With transition-state theory on HSE06-D3(BJ)//r²SCAN+rVV10, we obtain for the reaction O-VOCl2* + NH3 → O-VOCl(NH2)* + HCl (co-reactant's ligand exchange; following O-H* + VOCl3 → O-VOCl2* + HCl; the grafted V is bonded to one O of the surface) on low-cristobalite SiO2(101) with 4.9 single silanol groups per square nanometre (1.63 nm² slab cell) (remark: r2SCAN+rVV10 missed its lab check on barriers; the products lie above the transition state) a common logarithm of the rate constant in s⁻¹ for the adsorbed reactant to cross the barrier at 300 °C of 5.3 and a common logarithm of the rate constant in s⁻¹ for the adsorbed reactant to cross the barrier at 400 °C of 6.4.